crystal & space group & case & method & remark & result & measured \\
\hline
2H-silicon carbide & P6$_3$mc & - & r2SCAN & - & theoretical VBM–CBM gap 2.7 eV & band gap = 3.3 eV (2H, indirect) \\
Al$_2$Sc$_2$YN$_5$ & R$\bar{3}$m & - & PBEsol & - & lowest Γ-point phonon frequency excluding acoustic modes (imaginary reported as negative) 96.45 cm^-1 & - \\
CaCr2Ge2O8 & P-3c1 & - & PBE+U & - & net magnetization 0.0 μB/atom & - \\
Co$_6$MoW & P$\bar{6}$m2 & biaxially strained by +0.8% in the (11$\bar{2}$0) plane & EAM (force field) & - & strain energy -15.82 meV atom⁻¹; average in-plane stress (tensile positive) -2.558 GPa & - \\
NbSi$_3$C$_2$Ge$_2$ & P3m1 & - & MACE-MPA-0 (machine-learned potential) & - & lowest Γ-point phonon frequency excluding acoustic modes (imaginary reported as negative) 42.04 cm^-1 & - \\
GaIn$_3$NSb$_3$ & Amm2 & - & rSCAN & doubtful: it includes the strain energy of another functional's geometry & formation energy per atom 0.0 eV per atom & - \\
Zr2Se3S3 & - & sheet, +1% biaxial strain in its plane & PBE & doubtful & electron affinity χ 4.7 eV & - \\
rocksalt indium monotelluride & - & - & MACE-MPA-0 (machine-learned potential) & - & arithmetic mean of the Voigt and Reuss shear moduli 14.99 GPa; modulus of elasticity (Hill average) 39.46 GPa; elastic constant C$_{11}$ 66.46 GPa; elastic constant C$_{12}$ 20.54 GPa; elastic constant C$_{44}$ 11.19 GPa & - \\
MoTiSi$_4$ & F222 & - & MACE-MPA-0 (machine-learned potential) & - & average volume per atom 14 Å^3/atom & - \\
TiHf$_4$N$_5$ & I4/mmm & biaxially strained by -0.5% in the (001) plane & r2SCAN & - & density of states N(E) averaged over approximately E$_F$ ± 0.2 eV 0.331 states/eV per atom; strain energy 1.222 meV atom⁻¹; average in-plane stress (tensile positive) -3.492 GPa & - \\
Ga$_2$Cu$_2$S$_3$Se & Pc & - & MS2 & doubtful: it includes the strain energy of another functional's geometry & relative energy vs. the C2 ordering with 50% heteroatomic pairs 0.715 meV atom⁻¹ & - \\
Zr$_2$CSe MAX phase & - & - & r2SCAN & - & average volume per atom 17 Å^3/atom & - \\